Simulation summary

Compound & Space group & Case & Theory & Remark & Result \\
\hline
Cu2O(100) with 5.6 bridging OH per nm² (a model of copper's native oxide) & - & reaction HfCp(NMe2)3 → Hf(C5H5)(NMe2)2* + NMe2* (with further changes of bonds; HfCp(NMe2)3 = (cyclopentadienyl)tris(dimethylamido)hafnium), 1.43 nm² cell & r2SCAN+rVV10 & other bonds change too & length of the new Hf-O bond in the product 1.91 Å; length of the new N-Cu bond in the product 1.90 Å \\
iridium (Ir) & Fm3̄m, No. 225 & γ-line for a rigid shift of 1/2[11̄0] on the (111) plane & LDA on r2SCAN geometries & not checked against measurements & γus (normal and lateral relaxation) 740 mJ/m² \\
one germanium atom incorporated on the zirconium sublattice of ZrSi₂ at 1.1 Å below the silicon-terminated (021) face & - & axes c < a < b, Ge relaxes off the site & r2SCAN+rVV10 on rescaled rev-vdW-DF2 geometries & the same calculation in rev-vdW-DF2 missed its lab check on pure metals; metastable, as a structure with a displaced host atom lies lower & energy to replace one zirconium atom with germanium using the elemental solids as reservoirs 3.78 eV \\
dipalladium silicide (Pd₂Si) & P6̄2m, No. 189 & vacancies created by randomly removing Pd atoms, 5.8 defects per 100 lattice sites, i.e. 9% of the Pd sublattice, static lattice, directionally averaged & PBEsol + Kubo-Greenwood & not checked against measurements; the extrapolation to zero broadening is over 20% unsure; part may come from the host's own distortion; a cell changed shape, which a film might not allow & residual resistivity ρ0 42.3 μΩ-cm; ρ_res/c (c = defect concentration) 7.3 μΩ cm per % of sites \\
PF₃/Ni(111) & - & lateral cell area: 0.85 nm² & optB88-vdW//rev-vdW-DF2 & not checked against measurements & mean adsorption energy (per adsorbate, negative for favorable adsorption) at a surface density of 1.2 nm⁻² -1.43 eV; mean adsorption energy (per adsorbate, negative for favorable adsorption) at a surface density of 2.4 nm⁻² -1.45 eV; mean adsorption energy (per adsorbate, negative for favorable adsorption) at a surface density of 3.5 nm⁻² -1.48 eV; mean adsorption energy (per adsorbate, negative for favorable adsorption) at a surface density of 4.7 nm⁻² -1.51 eV; mean adsorption energy (per adsorbate, negative for favorable adsorption) at a surface density of 5.9 nm⁻² -1.04 eV \\
copper (Cu) & - & substitutional magnesium dopant (Mg_Cu) & DFT (PBEsol) & this method missed its lab check & formation energy change ΔE_form for a -1.5% hydrostatic change in cell volume 85 meV; formation energy change ΔE_form for a +1.5% hydrostatic change in cell volume -84 meV; E_f(ε) − E_f(0) for biaxial strain ε = -2% in the (111) plane 142 meV; E_f(ε) − E_f(0) for biaxial strain ε = +2% in the (111) plane -146 meV; ΔE^f (σ ∥ [100], ε = -1%) 9 meV; ΔE^f (σ ∥ [100], ε = +1%) -11 meV \\
CH₃C* -> CH₃* + C* at the Si-terminated tetragonal WSi₂ (112) surface & - & - & r2SCAN+rVV10//rev-vdW-DF2 & the same calculation in rev-vdW-DF2 missed its lab check & forward activation barrier from the adsorbed reactant 2.45 eV \\
reaction Rh(hfac)(CO)2(g) + 3 (CH3)2NNH2(g) → Rh(s) + 3 CH3NCH2(g) + 3 HCN(g) + 4 CO(g) + 1/2 H2(g) + 6 HF(g) & - & hfac: hexafluoroacetylacetonate & rev-vdW-DF2 & this method missed its lab check, putting depositions too far uphill & reaction energy (electronic) 5.69 eV; Gibbs reaction energy at 200 °C, all gases at 1 bar each -4.74 eV; Gibbs reaction energy at 300 °C, all gases at 1 bar each -6.67 eV; Gibbs reaction energy at 400 °C, all gases at 1 bar each -8.60 eV \\
amorphous Si3N4 with 4.3 NH2 and 4.3 NH per nm² & - & reaction N-H* + Zr(NMe2)4 → N-Zr(NMe2)3* + HNMe2 (Zr(NMe2)4 = tetrakis(dimethylamido)zirconium), 1.16 nm² cell, gas at 10 Pa & transition-state theory on optB88-vdW//r2SCAN+rVV10 & r2SCAN+rVV10 missed its lab check on sticking probabilities; crowded by its periodic images; includes a surface proton's move; its edge-sharing tetrahedra may be unusually reactive; one patch of a glass that a learned potential made; the slab has a lower form & log10 of the site-normalized net reaction rate in s⁻¹ at 150 °C, with competing channels neglected 4.1; log10 of the site-normalized net reaction rate in s⁻¹ at 250 °C, with competing channels neglected 2.7; log10 of the site-normalized net reaction rate in s⁻¹ at 350 °C, with competing channels neglected 1.2; log10 of the site-normalized net reaction rate in s⁻¹ at 450 °C, with competing channels neglected 0.2 \\
Si0.5Ge0.5(100)-(2×1), with one F on each dimer atom & - & etch step F2(g) → F (on a further Ge) + F (on the site's own Ge), with none of the surface's bonds parted (the first reaction of F2 near the Ge-Si dimer bond of (*Ge)2(*SiF)GeF), 1.22 nm² cell & HSE06-D3(BJ)//r2SCAN+rVV10 & not checked against measurements; a structure isn't fully relaxed; its electronic state is in doubt; one random arrangement of the alloy & energy of reaction, separated reactants to product -3.52 eV \\
bare Mo(110) slab & - & reaction Mo(NMe2)4 → Mo(NMe2)3* + NMe2* (Mo(NMe2)4 = tetrakis(dimethylamido)molybdenum) at a full inhibitor layer of acetylacetone (enol) (bound by Hacac → C5H7O2* + ½ H2; 3.3 per nm²), less one molecule per cell,, slab cell with a surface area of 1.54 nm² & rev-vdW-DF2//r2SCAN+rVV10 & not checked against measurements; a structure isn't fully relaxed; from a constrained structure, not a true saddle & TS energy relative to separated reactants 1.04 eV; barrier height measured from the adsorbed state 1.87 eV; inhibitor-induced shift in transition-state energy (inhibited minus uninhibited surface, each at its best site) 4.89 eV \\
methylated amorphous SiO2 (a model of SiOCH), with 2.8 Si-CH3 and 1.4 OH per nm², carrying the product of O-H* + MoOCl4 → O-MoOCl3* + HCl & - & reaction MoOCl3* + H2 → MoHCl3(OH)*, 1.45 nm² cell & r2SCAN+rVV10 & not checked against measurements; one patch of a glass that a learned potential made; the reference surface relaxed to a lower form; the slab may have a lower form & barrier height measured from the adsorbed state 2.02 eV; TS energy relative to separated reactants 1.95 eV; reaction energy to the adsorbed products relative to the separated reactants (annealed surface) 0.68 eV \\
amorphous HfO₂ with 6.7 F/nm² & - & ligand transfer F* + BCl3 → Cl* + BFCl2, which hands Cl to a top Hf atom (originally bonded to 5 F and 1 O), A = 1.19 nm² per surface cell & RPBE//r2SCAN+rVV10 & r2SCAN+rVV10 missed its lab check on barriers; a higher saddle may lie on the way; a lower path may exist; much of the barrier may be the way back from a partly reacted state; one patch of a glass that a learned potential made; the barrier may be largely the molecule's release from another site; the surface is metastable, as it has a lower form & barrier height measured from the adsorbed state 0.57 eV; TS energy relative to separated reactants 0.53 eV; barrier for the reverse step, starting from the adsorbed products 0.60 eV \\
bare W(110) slab & - & reaction HfCp(OMe)3 → C8H13HfO3* + H* (by C-H scission; HfCp(OMe)3 = (cyclopentadienyl)trimethoxohafnium) at a full inhibitor layer of acetylacetone (enol) (bound by Hacac → C5H7O2* + ½ H2; 2.7 per nm²), less one molecule per cell,, 1.48 nm² periodic slab, gas held at 10 Pa & transition-state theory on optB88-vdW//r2SCAN+rVV10 & not checked against measurements; from a constrained structure, not a true saddle; other bonds change too; with estimated vibrations & log10 of the site-normalized net reaction rate in s⁻¹ at 150 °C, with competing channels neglected -0.7; log10 of the site-normalized net reaction rate in s⁻¹ at 250 °C, with competing channels neglected 1.0; log10 of the site-normalized net reaction rate in s⁻¹ at 350 °C, with competing channels neglected -0.3 \\
tetragonal-phase (P4mm) BaTiO₃(001) with SrO-terminated SrRuO₃(001) top and bottom contacts shorted together & - & 17 cation planes thick, ending in TiO2, cubic perovskite SrRuO3 strained to fit the film, abrupt single-domain model, with Zr in place of all the outermost cations at its top interface, polarized toward the top interface & r2SCAN+rVV10 & not checked against measurements & out-of-plane E-field in the film (negative if depolarizing) -1.6 MV/cm \\
4H-carborundum & - & substitutional platinum impurity at the silicon site (Pt_Si), at the h site of Si, total magnetic moment 2 μ_B for q = 0 and 3 μ_B for q = -1 & r2SCAN meta-GGA & the spin is unsure; from an extrapolated curve; such barriers missed their lab check, and real ones can be far lower & hole capture barrier Eb (classical, CCD, initial charge state q = -1) 1.54 eV \\
M-phase (P21/c) ZrO₂ (111) film with 5 layers of metal ions and vacuum on both sides & - & adsorbate: O as peroxide, atoms added per face per cell: 4, cell area: 49 Å² & r2SCAN+rVV10 & not checked against measurements; rough & energy of an S = 1 state with respect to the S = 0 state 3.5 eV \\
bromellite (beryllia) & - & interstitial silicon atom (Siᵢ) & r2SCAN with HSE06 band edges & a lower state may be missing; the host's gap may be too narrow & (1-/0) defect level above the top of the valence band 6.62 eV; (1-/0) defect level below the bottom of the conduction band 2.94 eV; (2-/1-) defect level above the top of the valence band 7.33 eV; (2-/1-) defect level below the bottom of the conduction band 2.23 eV \\
amorphous Ga-Zn oxide (Ga:Zn = 1:1) & - & Ga atom (neighbours O at 1.80, 1.83, 1.91 and 1.96 Å; nearest metal Zn at 2.83 Å; 3.11 Å from the defect) at an O vacancy (charge +1; the missing O was bonded to 1 Ga and 3 Zn; nearest metals Zn at 1.6 Å, Zn at 1.7 Å, Zn at 2.4 Å, Ga at 3.1 Å and Ga at 3.3 Å) & LAK on r2SCAN geometries & a learned potential made the glass; this form is never the stable one in HSE06 & s-projected atomic spin population (PAW sphere) 0.002 electrons; p spin population ρp inside the atom's PAW sphere 0.000 electrons; d component of the site-projected spin magnetisation (PAW sphere) 0.000 electrons \\
oxygen vacancy near the a-HfO₂/a-InGaZn₄O₇ interface & - & 6.7 Å deep in the a-InGaZn₄O₇ layer measured from interface 1, bonded to 2 Ga and 1 Zn & r2SCAN meta-GGA & one site in one model; one charge is only metastable; not converged with the cell's size; a lower structure may be missing; the same calculation in HSE06 missed its lab check & (+2/+1) charge transition level above the a-InGaZn₄O₇ VBM 3.19 eV \\
amorphous Ga-Zn oxide (Ga:Zn = 1:5) & - & O atom (bonded to 1 Ga and 3 Zn at 1.85 to 2.09 Å), defect-free, quenched sample 1 & r2SCAN meta-GGA & such values missed their lab check; a learned potential made the glass & ¹⁷O quadrupole coupling C_Q (eQV_zz/h) 1.48 MHz; electric field gradient asymmetry parameter 0.48 \\
solid Ru(C9H11O)(C5H5) (C9H11O has SMILES CCCC([O-])=C1C=CC=C1) & - & molecular crystal, space group P212121, 4 formula units per primitive cell, hypothetical packing copied from the Fe analogue & rev-vdW-DF2 & - & mean bond length ⟨d(Ru–C)⟩ 2.184 Å; shortest intermolecular C···H distance 2.66 Å; nearest H–H distance between neighbouring molecules 2.16 Å; shortest intermolecular O···H distance 2.49 Å; shortest intermolecular Ru···C distance 4.05 Å \\
glassy In₂O₃ & - & In atom (bonded to 6 O; 2.79 Å from the defect) at interstitial H (charge -1; as a hydroxyl; nearest metals In at 2.6 Å, In at 2.7 Å, In at 2.8 Å, In at 2.9 Å and In at 2.9 Å) & r2SCAN meta-GGA & such values missed their lab check, which had only other elements; a learned potential made the glass; it may ionize in a larger cell; metals trap two of the electrons, and in HSE06 such forms are almost never as stable as charge +1; includes a lasting rearrangement of the glass & ¹¹⁵In NQCC (C_Q) 178 MHz; electric field gradient asymmetry parameter 0.24 \\
gas-phase dissociative ionization e⁻ + ZrCl3(NMe2) → ZrCl3 + NMe2⁺ + 2 e⁻ & - & - & ωB97M-V//ωB97X-D3(BJ) & not checked against measurements; a ground state's spin is unsure; the ion is taken intact, though it has a lower isomer & 0 K thermochemical limit for the reaction 12.64 eV \\